Computed values

Crystal & Space group & System & Method & Result \\
\hline
monoclinic zirconium(IV) oxide & P2$_{1}$/c & biaxially strained by +0.75% in the (001) plane & GGA-PBE & elastic strain energy 1.423 meV atom⁻¹; direction-averaged in-plane stress σ$_{ip}$ (positive for tension) 2.690 GPa \\
rhombohedral InGa$_{4}$AlAs$_{6}$ & R3 & - & GGA-PBEsol & average volume per atom 23.5 A^3/atom \\